Calculated properties

1. gas-phase protolysis MoO2Br2 + (CH3)3CNH2 → MoO2((CH3)3CNH)Br + HBr: ωB97X-D3(BJ) reaction entropy at 298 K and 1 bar -25.1 J/(mol K), zero-point contribution to the reaction enthalpy -12.5 kJ/mol
2. a free-standing (100) film of 6 cation layers cut from θ (C2/m) Al2O3, indexed on a 11.8 × 2.9 × 5.6 Å cell, 2×1 cell, with 5 H2O taken up on each face per 33 Å² cell: r2SCAN+rVV10 (remark: not checked against measurements; some molecules are loosely bound and turn easily; sensitive to the arrangement of H) effective coordination number in cation layer 1 (counted from the face with the higher vacuum level) 4.9, effective coordination number in cation layer 2 (counted from the face with the higher vacuum level) 4.9, effective coordination number in cation layer 3 (counted from the face with the higher vacuum level) 4.9, effective coordination number in cation layer 4 (counted from the face with the higher vacuum level) 4.9, effective coordination number in cation layer 5 (counted from the face with the higher vacuum level) 4.9, effective coordination number in cation layer 6 (counted from the face with the higher vacuum level) 4.9
3. the reaction SiH4* → SiH3* + H* on Ni/Si-terminated NiSi(010) (axes b < a < c): optB88-vdW//rev-vdW-DF2 (remark: the same calculation in rev-vdW-DF2 missed its lab check) activation barrier from the adsorbed reactant 0.14 eV, energy of the transition state relative to the gas-phase reactant -0.55 eV
4. La/Al co-doped SrTiO$_{3}$ perovskite (4 La replacing Sr and 4 Al replacing Ti per 8 f.u.), one quasi-random cell, stress-free, space group Cc: HSE06 on r2SCAN+rVV10 geometries (remark: not checked against measurements) computed band gap 3.91 eV